Computed values

RhCu3Ga3 (P63/m); HISS; calculated band gap 0.00 eV
tetragonal ReCr2O6 (P4_2/mnm, #136), (100)-oriented surface, 9.0 Å film; hybrid DFT (HSE06) (remark: doubtful: the cells may be in different spin or electronic states, so their differences needn't come from the stated change); calculated band gap 0.76 eV
FeB-type zirconium monosilicide; HSE03; calculated band gap 0.00 eV [measured: band gap 0 eV (B27, metallic, no gap)]
orthorhombic ordered Mg0.25Hg0.75Se0.25Te0.75 (Pmm2, #25); HSEsol; calculated band gap 0.47 eV
orthorhombic MgPb4S4Se (Imm2, #44), (100)-oriented surface, 8.1 Å film; revTPSS; calculated band gap 1.50 eV
monoclinic TaTe4Cl (C2/c, #15); HSE06+D3(BJ); calculated band gap 0.58 eV
cubic MoPd12 (Im-3, #204); hybrid DFT (HSE06); calculated band gap 0.00 eV
rhombohedral NiGaSn2O6 (R3, #146); optB86b-vdW+SOC; calculated band gap 0.00 eV